rev-vdW-DF2 predicts that trigonal HfVS4 (P-3m1, #164) has a near-Fermi-level density of states (DOS, window half-width ≈ 0.4 eV) of 0.414 states/eV per atom, a spin polarization near E_F of 68.12 % and a max. atomic spin moment m_s of 1.078 Bohr magnetons.
DFT-PBEsol gives the (11-20) surface of NaMoSO (R3m) (4.6 Å film) (remark: doubtful: the cells may differ in a second way, such as a distortion that only some of them made, so their differences needn't come from the stated change) a specific surface energy of 0.53 J m-2.
DFT-PBEsol predicts that a tungsten-on-zirconium substitution (next to 6 Ge and 4 Si) in monoclinic ZrTiSi2Ge2 (P2, #3) (1-in-4 replacement) has a lattice constant a of 6.112 Å, a unit-cell edge length b of 4.970 Å, a c-axis length of 6.102 Å, an average distance from the dopant site to its 10 nearest neighbors of 2.727 Å and a relative variation of the volume per atom of -2.656 %.
BLYP gives an isolated sheet of MoSe2 an electron affinity (EA) of 3.57 eV.
DFT (r2SCAN) predicts that the neutral titanium vacancy (site 1 of 2) in tetragonal Ti2Pt2GeSi (P-4m2, #115) (biaxial ε_∥ = -0.75% on (001), 48 atoms/cell) (remark: doubtful) has a total spin magnetic moment of the cell of 2 Bohr magnetons.
HSE06@PBE predicts that N substituting for O (site 3 of 3) in GeSi2O6 (C2) (2.78% N) has a computed HOMO-LUMO gap of 3.109 eV, a total spin magnetic moment of the cell of 1 Bohr magnetons and a max. atomic spin moment m_s of 0.297 Bohr magnetons.
PET-OMat-S (machine-learned potential) predicts that cubic SnGe (F-43m, #216) has a cell volume per atom of 30.0 Å³ per atom.
DFT (r2SCAN) predicts that the (100) surface of Be3Ni (I4/mmm) (4.7 Å film) has a near-Fermi-level density of states (DOS, window half-width ≈ 0.2 eV) of 0.354 states/eV per atom.
DFT-PBE predicts that tetragonal Ga4AlP5 (I-4, #82) has an enthalpy of formation of -0.46 eV/atom.
DFT (r2SCAN) predicts that the (010) surface of FeNiB (Ima2) (10.0 Å film) has a vacuum work function of 3.85 eV.
PBE+D3(BJ) gives In2SeS (Cm) a lattice constant a of 16.48 Å, a unit-cell edge length b of 3.948 Å, a c-axis length of 13.67 Å, a ρ_calc of 5.135 g/cm^3, an avg. NN distance r_NN of 2.576 Å and a conventional unit-cell parameter β of 97.95 °.
DFT (r2SCAN) predicts that an isolated sheet of MoNbS4 has a vacuum work function of 6.20 eV.